DFT results

tetragonal Ag2BeSnSe4 (I-4, No. 82)
functional: r2SCAN+rVV10 shifted to the HSE06 gap
index of refraction at 589 nm for light polarized perpendicular to the c-axis: 3.27
refractive index along the c axis at 589 nm: 3.22

monoclinic KBa2ReN4 (P2_1, No. 4)
functional: r2SCAN shifted to the HSE06 gap
b-axis refractive index at 589 nm: 2.32
refractive index n for 589 nm light polarised almost normal to the a–b plane: 2.34
refractive index at 589 nm in a direction 3° from the a axis: 2.38

orthorhombic PbIn2PuO8 (Cmmm, No. 65)
functional: r2SCAN shifted to the HSE06 gap
n (E ∥ a, λ = 589 nm): 2.51
b-axis refractive index at 589 nm: 2.20
refractive index along the c axis at 589 nm: 2.62

monoclinic CrPSe3 (P2_1/m, No. 11)
functional: r2SCAN+rVV10 shifted to the HSE06 gap
b-axis refractive index at 589 nm: 3.86
refractive index n for 589 nm light polarised almost normal to the a–b plane: 3.12
refractive index at 589 nm in a direction 6° from the a axis: 4.29